Calculated properties

HfMnAu4 (P4/mmm)
functional: PBEsol
net spin moment: 0.66 μB per atom